compound	symmetry	system	functional	remark	nearest-neighbor O–C distance (2 C atoms) [angstrom]	O–C bond-stretching force constant (2 nearest C neighbours) [eV/Å²]	3rd to 4th shortest O–C interatomic distance [angstrom]	k$_{stretch}$(O–C) for the 3rd–4th nearest C [eV/Å²]
C	Fd-3m, No. 227	interstitial O, neutral charge state	DFT-PBEsol	from a small supercell, whose images affect the defect strongly	1.27	56.4	1.87	13.3